Calculations on the (10-10) face of LaNiZn [P-62m] (slab thickness = 18.5 Å) with PW91 yield a work function of 2.71 eV.